Calculated properties

formula, space group, system, theory, remark, result
InNi2La, R-3m, "(11-20) surface, slab thickness = 8.8 Å", PBEsol, -, density of electronic states g(E) within roughly 0.2 eV on either side of the Fermi level 0.726 states/eV per atom
MnCs3I5, I4/mcm, "V_I^0 defect (next to 6 Cs), supercell size: 36 atoms, reference: pure elements", optPBE-vdW, doubtful: it includes the strain energy of another functional's geometry, formation energy 2.98 eV
Cu2Pt3, P4/m, "V_Cu^0 defect, supercell size: 30 atoms, chemical potential limit: Pt-rich", r2SCAN+SOC, doubtful: it includes the strain energy of another functional's geometry, formation energy 1.08 eV
Cu3SbSe4, I-42m, -, LDA, -, density of electronic states g(E) within roughly 0.4 eV on either side of the Fermi level 0.373 states/eV per atom
scrutinyite (PbO2), -, "Fe_Pb defect, with 25% iron", r2SCAN+rVV10, -, net spin magnetization integrated over the cell 2.029 Bohr magnetons; largest atomic spin magnetic moment 1.761 Bohr magnetons
Al2InAs3, Cc, "(010) surface, slab thickness = 18.5 Å", AM05, doubtful: it includes the strain energy of another functional's geometry, surface energy 0.65 J m-2
K4H3F, I4/mmm, "(100) surface, slab thickness = 5.5 Å", r2SCAN, -, ionization potential 3.92 eV
Al7ZnBa2, P-4m2, "V_Ba^0 defect, supercell size: 40 atoms, reference: pure elements", HSE06, doubtful: it includes the strain energy of another functional's geometry, formation energy 3.63 eV
Co6Nb4Ta3, R-3m, "(10-11) surface, slab thickness = 4.2 Å", PBEsol, -, density of electronic states g(E) within roughly 0.2 eV on either side of the Fermi level 1.354 states/eV per atom; spin polarisation near the Fermi level -0.65 %; largest atomic spin magnetic moment 0.640 Bohr magnetons
Sr2SbSnAs, P-1, "Se_As defect, 1 out of 6", r2SCAN+D3(BJ)-ATM, doubtful: it includes the strain energy of another functional's geometry, substitutional energy -0.94 eV
InSrP, P4/nmm, "(100) surface, slab thickness = 8.6 Å", HSE06, -, density of electronic states g(E) within roughly 0.2 eV on either side of the Fermi level 0.218 states/eV per atom
AsSeCl, P2_1/m, "sheet, 2-layer slab", HSE06+D3, -, theoretical smallest direct gap 1.758 eV